| Crystal | Space group | Case | Theory | Remark | Result |
|---|---|---|---|---|---|
| Ru | P63/mmc | Al-S pair (Al on Ru's site and S on Ru's site), 96-site supercell, 3.08 Å apart, on lattice sites 2.65 Å apart, sharing 2 host neighbours | DFT-r2SCAN | this method missed its lab check on indium's pairs in Cu and Ag; the interaction reaches far, so further shells and periodic images may matter | binding energy E_b (positive values indicate an attractive interaction) 0.296 eV |
| a rearranged form of bare C54-TiSi2(001), after adsorbing 5.1 S per nm² | - | 1.57 nm² cell | r2SCAN+rVV10 | a rebuilt layer, which a real surface needn't reach; from a provisional projection | mean ICOHP of the intact back bonds to Si, Ti before the modification (surface Si bonded to 1 S of the added atoms) -2.61 eV; mean ICOHP of the intact back bonds to Si, Ti after the modification (surface Si bonded to 1 S of the added atoms) -2.26 eV |
| W | Im-3m | substitutional K | optB86b-vdW on r2SCAN geometries | not checked against measurements | heat of solution of K from bulk potassium 6.87 eV |
| clean (100)-oriented TiN surface | - | surface Ti atom (bonded to 5 N, and to C of the adsorbate; 0.1 Å below the adsorbate-free surface's top heavy atom; one of 4 alike) beside reacted CF (split into C (on N and Ti) and F (on Ti)), coverage = 0.86/nm2 | r2SCAN ΔSCF on r2SCAN+rVV10 geometries | its lab check passed, but had no case like this; its calibration, in a metal, may not carry over; other products may be lower | binding energy of the Ti 2p3/2 photoemission line (zero at the Fermi level, calibrated using one measured line) 454.89 eV |
| gas-phase ligand exchange Ta((CH3)3CN)(N(CH3)2)3 + BH3 → TaH((CH3)3CN)(N(CH3)2)2 + BH2N(CH3)2 | - | - | ωB97M-V//ωB97X-D3(BJ) | - | Eckart transmission coefficient for the highest-energy transition state at 100 °C 1; Eckart transmission coefficient for the highest-energy transition state at 200 °C 1; Eckart transmission coefficient for the highest-energy transition state at 300 °C 1; Eckart transmission coefficient for the highest-energy transition state at 400 °C 1 |
| free-standing fluorite-type CeO2 (Fm-3m) nanosheet with (100) faces and 6 cation layers | - | surface loading of 3 HF for every 29 Å² of each face | one-shot HSE06 on r2SCAN+rVV10 orbitals and geometries | not checked against measurements; some molecules are loosely bound and turn easily; sensitive to the arrangement of H | change in ionization potential relative to the bare film (from the bulk VBM, averaged over both surfaces) 0.11 eV |
| diamond(111), with one H on each top C atom, after replacing 13.7 H per nm² by F | - | 0.88 nm² cell | r2SCAN+rVV10 | - | n_bb,broken per simulation cell 0 |
| HCO adsorbed on the Ir(211) surface with 1.6 preadsorbed Cp ligands per nm² | - | in-plane cell area 1.82 nm² | optB88-vdW//rev-vdW-DF2 | the same calculation in rev-vdW-DF2 missed its lab check on clean surfaces; the clean surface's cell may differ in width | change in adsorption energy relative to the clean surface (positive = weaker binding) 0.03 eV |
| amorphous Ga-Zn oxide (Ga:Zn = 1:1) | - | Zn atom (neighbours O at 1.86, 2.02, 2.16 and 2.18 Å; nearest metal Zn at 2.87 Å; 2.42 Å from the defect) at an O vacancy (charge +2; the missing O was bonded to 1 Ga and 2 Zn; nearest metals Zn at 1.9 Å, Ga at 2.4 Å, Zn at 2.4 Å, Ga at 2.7 Å and Zn at 2.8 Å) | DFT-r2SCAN | not checked against measurements; a learned potential made the glass; without the cell's charged background, about 0.2 eV higher per unit of positive charge; with the core hole its sign may differ | initial-state ΔBE(Zn 1s) vs. the Zn mean in the defect-free film 0.74 eV; ΔE_B(Zn 1s, initial state) with respect to the same site in the defect-free cell 0.80 eV |
| amorphous In-Zn oxide (In:Zn = 1:5) | - | O atom (bonded to 4 Zn; 1.67 Å from the defect) at interstitial H (charge +1; as a hydroxyl; nearest metals Zn at 2.3 Å, Zn at 2.4 Å, Zn at 2.5 Å, Zn at 2.5 Å and Zn at 2.8 Å) | HSE06 on r2SCAN geometries | such values missed their lab check; a learned potential made the glass | ¹⁷O quadrupole coupling constant (C_Q) 2.90 MHz |
| a 4-atom Sn cluster on bare RuAl(110) | - | lowest form found, unreacted with the surface | DFT-PBEsol | the same calculation in r2SCAN+rVV10 missed its lab check; the program warned about an electronic state | cohesive energy per atom of the adsorbed cluster, including its bonding to the surface, vs. free atoms (positive = bound) 4.74 eV |
| gaseous Cr(CO)4(OH2) | - | name: aquatetracarbonylchromium | binary-encounter-Bethe (BEB) theory on G0W0 levels//ωB97X-D3(BJ) | not checked against measurements | total ionisation cross section σ_ion for 50 eV electrons 17.6 Å²; total ionisation cross section σ_ion for 70 eV electrons 19.5 Å²; total ionisation cross section σ_ion for 100 eV electrons 19.8 Å²; total ionisation cross section σ_ion for 200 eV electrons 17.0 Å²; total ionisation cross section σ_ion for 500 eV electrons 10.7 Å²; total ionisation cross section σ_ion for 1000 eV electrons 6.66 Å² |